HNi₂ [P3̄m1], neutral hydrogen vacancy (V_H), 27 atoms/cell | r²SCAN | average outward relaxation of the first-neighbor shell around the defect -0.033 Å | maximum host-atom displacement 0.033 Å
titanite-type CaGe₂O₅ [C2/c], substitutional chromium on the germanium site (Cr_Ge) (6-fold site), substituted fraction x = 1/8 | r2SCAN+rVV10 | substitution energy -0.85 eV